DFT results

Task: estimate the r2SCAN result for ScHf6Sn2N6 (space group P-3m1).
Answer: formation enthalpy -1.57 eV per atom

Q: What does r2SCAN give for Ti7Al13 (space group P4/mmm, No. 123)?
A: The formation enthalpy is -0.41 eV per atom.

Task: estimate the the study of doping limits (r²SCAN, against HSE06's band edges) result for AgZn6AlTe2S6 (space group Pmn21, No. 31).
Answer: depth of the n-type pinning level below the bottom of the conduction band 1.04 eV, p-type dopability limit above the valence band edge 0.82 eV and lower of the n-type and p-type doping limits 0.82 eV

Q: What does r2SCAN give for the (111) surface of PdSe (space group P42/m)?
A: The surface energy σ is 0.76 J/m².

Task: estimate the DD-r²SCANH with spin-orbit coupling result for UVO3(AsO4)(SeO4) (space group P-1).
Answer: DD-r2SCANH minimum direct gap minus fundamental gap 0.04 eV

Q: What does HSE06 give for SrBePH (space group P3m1, No. 156)?
A: The total magnetic moment per atom is 0.00 μB per atom.

Task: estimate the r2SCAN result for MgCd3O4 (space group R-3m, No. 166).
Answer: formation enthalpy -1.64 eV per atom

Task: estimate the r2SCAN result for K2Sn(AsO4)2 (space group P-3, No. 147).
Answer: density 3.69 g/cc, energy above the convex hull of competing phases -4 meV/atom and E_coh per atom 4.31 eV per atom

Q: What does r2SCAN give for NiTcSi14N32 (space group P-1, No. 2)?
A: The maximum local magnetic moment is 1.68 μ_B, the μ_0M_s is 0.00 T and the energy of the lowest non-ferromagnetic order relative to the ferromagnetic state is -2 meV per magnetic atom.

Q: What does r2SCAN give for Rb5SnF4 (space group I-4, No. 82)?
A: The computed energy band gap is 2.27 eV.

Q: What does r²SCAN+rVV10 give for Al4AsP3 (space group P3m1)?
A: The total magnetic moment per atom is 0.00 μB per atom.

Q: What does r2SCAN give for Ba3Y2H12 (space group P4/mbm)?
A: The formation enthalpy is -0.64 eV per atom.

Task: estimate the r2SCAN result for Ir4Zn2Al3 (space group I4/mmm).
Answer: volume per atom 13.4 A^3/atom

Task: estimate the r²SCAN+rVV10 result for Gd4IrTe3 (space group I-43m, No. 217).
Answer: shear elastic modulus 33 GPa and tensile modulus 83 GPa

Q: What does HSE06 give for TlCdCl3 (space group Pnma)?
A: The computed smallest valence-to-conduction band separation at the same k-point is 3.51 eV.

Task: estimate the r²SCAN+rVV10 result for Sn5O6 (space group P21/c, No. 14).
Answer: shear elastic modulus 29 GPa and tensile modulus 67 GPa

Q: What does r2SCAN give for a neutral O vacancy in SrMnO3 (space group Pm-3m)?
A: The change in net spin moment caused by a single vacancy is 0.00 μ_B.

Q: What does r2SCAN give for La3AcSi4O13(100) surface (space group P-1, No. 2)?
A: The ionization potential is 5.85 eV.

Task: estimate the r²SCAN+rVV10 result for ZnSnAsP (space group I212121, No. 24).
Answer: volume per atom 23.6 A^3/atom

Task: estimate the r2SCAN result for Pd3ThS4 (space group Pm-3n, No. 223).
Answer: formation enthalpy -1.11 eV per atom

Task: estimate the r2SCAN result for Ti2W (space group I4/mmm, No. 139).
Answer: average surface energy of the equilibrium crystal shape 2.05 J/m², area fraction of the dominant facet family in the Wulff shape 29 %, particle flatness (Wulff model) 1.44, equilibrium crystal shape (ECS) elongation 1, Wadell sphericity of the Wulff polyhedron 0.92 and formation energy at a particle size of 5 nm 0.337 eV per atom

Task: estimate the HSE06 result for Sr6CrTi5IrV11O48 (space group P1, No. 1).
Answer: computed energy band gap 1.80 eV

Q: What does GW (G0W0@r²SCAN) give for Sr5Si2N6 (space group C2/c, No. 15) (start: r²SCAN)?
A: The computed energy band gap is 2.77 eV.

Q: What does r2SCAN give for Ni10O9 (space group R-3m, No. 166)?
A: The shear elastic modulus is 97 GPa and the tensile modulus is 250 GPa.

Task: estimate the HSE06 result for Zn2Ta2NF11 (space group Cmme, No. 67).
Answer: formation enthalpy -2.81 eV per atom

Q: What does r²SCAN+rVV10 give for Cd2Zn2TeSe3 (space group C2)?
A: The K0 is 57 GPa.

Q: What does r²SCAN+rVV10 give for Pt3Ag2Au4 (space group P-3m1, No. 164)?
A: The shear elastic modulus is 39 GPa and the tensile modulus is 110 GPa.

Q: What does r²SCAN+rVV10 give for Na3Ga3SiSe8 (space group P4/nbm)?
A: The formation enthalpy is -0.92 eV per atom.

Q: What does PBEsol give for Zr5Ge3O (space group P63/mcm, No. 193)?
A: The K0 is 155 GPa.

Task: estimate the r²SCAN+rVV10 result for CdBe4Te5 (space group I-4m2, No. 119).
Answer: density 5.31 g/cc, energy above the convex hull of competing phases 34 meV/atom and E_coh per atom 3.38 eV per atom

Q: What does r²SCAN+rVV10 give for Cs3LiCuCl5 (space group Pnma, No. 62)?
A: The volume per atom is 30.9 A^3/atom.

Task: estimate the r2SCAN result for Mn5Pt6Sb5 (space group I-4, No. 82).
Answer: total magnetic moment per atom 1.39 μB per atom